crystal; symmetry; functional; remark; κ_e at 300 K (Wiedemann–Franz, PBEsol+SOC) [W m-1 K-1]; average lattice thermal conductivity at 300 K [W m-1 K-1]; κ_ph(300 K) perpendicular to the c axis [W m-1 K-1]; c-axis κ_lat at 300 K [W m-1 K-1]; lattice thermal conductivity (κ_xx + κ_yy + κ_zz)/3 at 300 K with one isotope per element [W m-1 K-1]
Sn3Ge; P-4m2; GGA-PBEsol; "metallic, and in good metals electrons carry most of the heat; the lattice part leaves out scattering by electrons, so may be too high"; 32.00; 13.66; 13.79; 13.42; 14.26